Simulation summary

compound & case & functional & remark & barrier to pass through the sheet from its physisorption well on the upper side [eV] \\
\hline
one HCl molecule on free-standing monolayer h-BN with a triangular 16-atom hole (ten B and six N) whose 12 rim atoms are replaced by O & after relaxation the defect differs on its two sides, one called upper & HSE06-D3(BJ) on r²SCAN+rVV10 geometries & r2SCAN+rVV10 missed its lab check on the few such cases measured; partly strain, at r2SCAN+rVV10's lattice constant & 0.075 \\